Q: What does SCAN+rVV10 give for NbPt₃ (I4/mmm)?
A: The calculated energy band gap is 0.00 eV.

Q: What does GGA-PBEsol give for LiCuGeSe3 (P1) (1 + 1 superlattice)?
A: The average volume per atom is 22.1 Å³/atom.